{"formula": "Cu3NiPt2", "case": "(001)-oriented film, film thickness ~11 Å, plane indexed on the ordered lattice, Ru replacing the outermost Cu atoms", "xc": "PBEsol+DMFT", "largest local d moment surviving at long times in the paramagnet [Bohr magnetons]": 0.837, "largest instantaneous d-shell moment m_inst [Bohr magnetons]": 1.773, "effective mass enhancement": 1.577}
{"formula": "triclinic Bi3Ca2Zn2", "sg": "P-1", "xc": "r²SCAN", "unit-cell parameter a [Å]": 4.611, "b [Å]": 8.776, "c-axis length [Å]": 10.43}
{"formula": "rhombohedral N2Zr3", "sg": "R3m", "case": "(11-20) face, t_film = 9.6 Å", "xc": "GGA-PBEsol", "specific surface energy [J m⁻²]": 2.34}
{"formula": "orthorhombic Co6NbNi6TaW2", "sg": "Imm2", "xc": "HSE", "calculated electronic band gap [eV]": 0.00}
{"formula": "MnCoGe", "sg": "Pnma", "xc": "GAM", "remark": "doubtful: it includes the strain energy of another functional's geometry", "ΔHf [eV atom⁻¹]": -0.24}
{"formula": "orthorhombic AlBa2Sn3Zn4", "sg": "C222", "xc": "SOGGA", "electronic DOS in a window of about ±0.4 eV centered on the Fermi energy [states/eV per atom]": 0.299}
{"formula": "monoclinic BiGeSc3Te2Y", "sg": "Pm", "xc": "r²SCAN", "bulk modulus [GPa]": 66}
{"formula": "tetragonal TiW4", "sg": "I4/m", "case": "(100) face, t_film = 10.6 Å", "xc": "DFT-LDA", "remark": "doubtful: it includes the strain energy of another functional's geometry", "specific surface energy [J m⁻²]": 3.98}
{"formula": "monoclinic AgAuGa2Mg2Zr", "sg": "P2/m", "xc": "r²SCAN", "remark": "doubtful", "optical extinction coefficient at a wavelength of 589 nm": 2.394}
{"formula": "orthorhombic GeKRbZn", "sg": "Amm2", "xc": "HSEsol", "calculated maximum gap around the Fermi energy [eV]": 0.723, "calculated occupied-unoccupied gap [eV]": 0.723}
{"formula": "orthorhombic Al5As3GaSb3", "sg": "Pmm2", "xc": "HSE", "calculated maximum gap around the Fermi energy [eV]": 1.351, "calculated occupied-unoccupied gap [eV]": 1.351}
{"formula": "trigonal BiGeTe3", "sg": "P-31m", "case": "atomically thin sheet, thickness of 2 layers", "xc": "DFT-LDA", "VBM depth below vacuum [eV]": 5.26}
{"formula": "hcp Ba", "sg": "P63/mmc", "case": "(10-10) surface, 15.0 Å film", "xc": "HSE", "remark": "doubtful: it includes the strain energy of another functional's geometry", "specific surface energy [J m⁻²]": 0.34}
{"formula": "RhTaO4", "sg": "P2/c", "case": "(001) surface, 7.7 Å film", "xc": "GW (G0W0@r2SCAN)", "calculated smallest valence-to-conduction band gap at the same k-point [eV]": 2.039}
{"formula": "triclinic As4Ba4Mn3N2Ni", "sg": "P1", "xc": "PBEsol+DMFT", "largest local d moment surviving at long times in the paramagnet [Bohr magnetons]": 3.630, "largest instantaneous d-shell moment m_inst [Bohr magnetons]": 3.794}
{"formula": "tetragonal Ge2Hf3", "sg": "P4/mbm", "case": "(101) face, t_film = 6.5 Å", "xc": "optB88-vdW", "electronic DOS in a window of about ±0.2 eV centered on the Fermi energy [states/eV per atom]": 0.915}